Calculated properties

Compound, Symmetry, Functional, V/N [Å³ per atom]
Hg3Cd3SeTe5, "P3m1, #156", DFT (r2SCAN), 34.4